## As4 Ge1 Sn1 Zn2 in I-4, no. 82
HSE06 results
heat of formation: -0.25 eV/atom